formula; space group; case; theory; remark; result; lab value
Mg₂CdZn₃O₆; Cm; -; PBEsol; -; "mean distance from Mg to its 4 nearest neighbours 1.960 Å; mean distance from Cd to its 4 nearest neighbours 2.167 Å"; -
CaCuP; P6₃/mmc; (11-20) surface, film 8.1 angstroms in thickness; PBE; -; "mean distance to the nearest neighbour 2.471 Å; distance between the film's outermost nuclei 6.064 Å; shortest distance between two atoms 2.238 Å"; -
ceria (CeO₂); -; (111) surface, film 12.5 angstroms in thickness; PBEsol; -; surface energy 0.80 J/m2; CeO2 (Fm-3m): mean surface energy = 1.16 J/m² (surface enthalpy, anhydrous surface, averaged over facets, calorimetry on nanoparticles)
Pd; Fm-3m; (111) surface, film 4.5 angstroms in thickness; PBEsol; -; surface energy 1.68 J/m2; Pd (fcc, Fm-3m): mean surface energy = 2.1 J/m²
CsK₃IBr₃; Pm-3m; neutral V_{K}, 32-atom host supercell, chemical potentials taken from the elemental phases; PW91; doubtful: it includes the strain energy of another functional's geometry; formation energy 4.39 eV; -
Cd3ZnS4; Pmm2; -; PBE; -; formation energy -0.69 eV/atom; -
ZnAg₃; P6₃/mmc; (0001) surface, film 4.6 angstroms in thickness; r2SCAN; -; "mean distance to the nearest neighbour 2.789 Å; distance between the film's outermost nuclei 2.379 Å; shortest distance between two atoms 2.789 Å"; -
In₃GaPSb₂As; Pmm2; -; PBEsol; -; volume 29.1 Å³/atom; -